compound	symmetry	case	theory	result
BiY₂Te	R3̄m	neutral V_Te, 28-atom supercell, referenced to the pure elements	PBEsol	E_form 3.72 eV
Sn₄Rh	P4/nbm	-	PET-OMat-S (machine-learned potential)	G_Hill 25.62 GPa; Hill Young's modulus EH 66.38 GPa; elastic modulus C11 94.77 GPa; elastic modulus C12 40.05 GPa; elastic modulus C13 35.59 GPa; elastic modulus C33 77.52 GPa